DFT results

[PET-OMat-S (machine-learned potential)] Cd2BaCs2S4 [C2/m]: energy of formation = -1.17 eV/atom
[PET-OMat-S (machine-learned potential)] Co4Ru4Si3Ge [Pm]: energy of formation = -0.31 eV/atom
[PET-MAD-S 1.6 (machine-learned potential)] ZrMgK2Se2S2 [P2/m]: energy of formation = -1.66 eV/atom
[HSE06 hybrid DFT] Hg2Cd2S3Se [Pm]: energy of formation = -0.49 eV/atom
[r2SCAN+SOC] Zr3S [I-4] (remark: doubtful: it includes the strain energy of another functional's geometry): energy of formation = -0.90 eV/atom
[DFT (PBEsol)] Ir4La8Ba [C2/m]: energy of formation = -0.48 eV/atom
[optB86b-vdW] BiGaPd2Ti2 [I-42d] (remark: doubtful: it includes the strain energy of another functional's geometry): energy of formation = -0.44 eV/atom
[LAK] IrHfSb [P-42m] (remark: doubtful: it includes the strain energy of another functional's geometry): energy of formation = -0.79 eV/atom
[PET-OMAD-S (machine-learned potential)] ZrCaLi2As4 [P4mm]: energy of formation = -0.84 eV/atom
[optB86b-vdW] TaFeP [Pnma] (remark: doubtful: it includes the strain energy of another functional's geometry): energy of formation = -0.88 eV/atom
[PET-MAD-S 1.6 (machine-learned potential)] MoNb2S6, ultrathin sheet: energy of formation = -1.14 eV/atom
[DFT (PBEsol)] Al3Fe6ZrHf2 [Immm]: energy of formation = -0.38 eV/atom
[r2SCAN+SOC] Ga3Al5As6Sb2 [R3m]: energy of formation = -0.45 eV/atom
[rev-vdW-DF2] RuTaLiSi [F-43m] (remark: doubtful: it includes the strain energy of another functional's geometry): energy of formation = -0.48 eV/atom
[r2SCAN meta-GGA] CaRhPtGa2 [P4/nmm]: energy of formation = -0.90 eV/atom
[HSE06 hybrid DFT] Ru2HfSi2 [I4/mmm] (remark: doubtful: it includes the strain energy of another functional's geometry): energy of formation = -0.92 eV/atom
[r2SCAN meta-GGA] Ta4MoW3N4 [I4mm]: energy of formation = -0.85 eV/atom
[PET-OMat-S (machine-learned potential)] Ga5PdRh4 [P4/mmm]: energy of formation = -0.63 eV/atom
[r2SCAN meta-GGA] CuNi2IrSc4 [R-3m]: energy of formation = -0.62 eV/atom
[MACE-MPA-0 (machine-learned potential)] Nb2Co3Cu [Ama2]: energy of formation = -0.10 eV/atom
[r2SCAN meta-GGA] Cu2AgAsS4 [Pmn2_1]: energy of formation = -0.25 eV/atom
[HSE06 hybrid DFT] GaCrV6 [Pm-3]: energy of formation = -0.01 eV/atom
[r2SCAN+D3(BJ)] SnTiNb2S8 [C2]: energy of formation = -1.11 eV/atom
[DFT (PBEsol)] Pb4AgZn3Ba4 [Imm2]: energy of formation = -0.41 eV/atom
[MACE-MPA-0 (machine-learned potential)] AuPd3 [I4/mmm]: energy of formation = -0.05 eV/atom
[r2SCAN meta-GGA] TiZrThO6 [Cm]: energy of formation = -3.71 eV/atom
[DFT (PBEsol)] AlSnS2 [R-3m]: energy of formation = -0.80 eV/atom
[r2SCAN meta-GGA] ZnAg6Au5 [Immm]: energy of formation = -0.08 eV/atom
[DFT (PBEsol)] In4Sb3P [P-43m]: energy of formation = -0.07 eV/atom
[r2SCAN meta-GGA] AlIn2P3 [Cmc2_1]: energy of formation = -0.48 eV/atom
[BLYP] Mg2RuH6 [Fm-3m] (remark: doubtful: it includes the strain energy of another functional's geometry): energy of formation = -0.30 eV/atom
[DFT-LDA] Nb3Si5C8 [P3m1] (remark: doubtful: it includes the strain energy of another functional's geometry): energy of formation = 0.07 eV/atom